Simulation summary

| Formula | Space group | System | Method | Surface formation energy [J m⁻²] |
|---|---|---|---|---|
| monoclinic cesium sodium thallium oxide (Cs2Na3TlO4) | P21/c | (011) surface, O-terminated, with Na beneath | r²SCAN | 0.41 |
| (-121)-oriented triclinic Tm2(C2O4)3·6H2O surface | P-1 | TmC2O6H5-terminated, with CO3H beneath | r2SCAN+rVV10 | 0.63 |
| Sr3Ta2O8 | C2/c | (11-1) surface, ending in Sr (out of SrO) over O (out of SrO) and O | r²SCAN | 0.63 |
| (021)-oriented monoclinic SrAl2SiS6 surface | C2/c | Al-terminated, with AlS4 beneath | r2SCAN+rVV10 | 0.43 |